First-principles data

A (0001)-oriented surface of Au3La (P63/mmc) (4.7 Å film) was studied in DFT-PBEsol (remark: doubtful), where its average DOS within approximately ±0.2 eV of the Fermi level equals 0.416 states/eV per atom.

A (010)-oriented surface of ordered Si0.25Ge0.75 (Imm2) (19.6 Å film, hydrogen-capped) was studied in DFT-PBEsol, where its CBM depth below vacuum equals 4.03 eV.

Within DFT-PBE, AgSbTe2 (R-3m) is found to have a heat of formation of -0.09 eV/atom. Experimentally, AgSbTe2 (Fm-3m) has a formation enthalpy of -44.5 kJ/mol (298 K, EMF).

Within DFT-HSE06, ordered InTe0.5Se0.5 (P63mc) is found to have a calculated minimum vertical band gap of 0.865 eV.

Within PBE+D3(BJ), a substitutional selenium dopant in P (Cmce) (1 in 24) is found to have a cell parameter a of 3.341 Å, a b-axis lattice constant of 10.25 Å, a lattice parameter c of 4.070 Å, an average of the 3 shortest interatomic distances from the doping site of 2.425 Å and a relative change in mean atomic volume of -1.444 %.

Within DFT-PBE, the (001) surface of orthorhombic PtSi (Pnma) (8.9 Å film) is found to have an average DOS within approximately ±0.2 eV of the Fermi level of 0.439 states/eV per atom.

Sn substituting for In in InGa2P3 (I-4m2) (1 in 5) was studied in DFT (LDA), where its calculated widest DOS gap near the Fermi level EF equals 0.829 eV and its calculated E_gap (HOMO-LUMO) equals 0.000 eV.

Within DFT (LDA), a lead dopant on a gallium site (site 2 of 4) in Ga4TeSe2S (P3m1) (1 in 16) (remark: doubtful: the moment doesn't fit the electron count, so bands are partly filled on this k-mesh) is found to have a calculated E_gap (HOMO-LUMO) of 0.000 eV.

Within HSE06@PBE, a (10-10)-oriented surface of Ga5InAs6 (P31m) (6.1 Å film) is found to have an IP of 5.73 eV.

Within DFT (LDA), the (111) surface of Ni (Fm-3m) (8.1 Å film) (remark: doubtful: it includes the strain energy of another functional's geometry) is found to have a surface formation energy of 2.89 J/m2. Experiment gives Ni (Fm-3m) a mean surface energy of 2.28 J/m² (solid-vapor surface).

A neutral O vacancy (site 3 of 3) in WTi3O8 (Cmmm) (24-atom cell) was studied in DFT-PBEsol (remark: doubtful), where its average DOS within approximately ±0.4 eV of the Fermi level equals 0.416 states/eV per atom.

Within WC, a (100)-oriented surface of GaIn2NAs2 (Imm2) (7.8 Å film) (remark: doubtful: it includes the strain energy of another functional's geometry) is found to have a surface formation energy of 0.41 J/m2.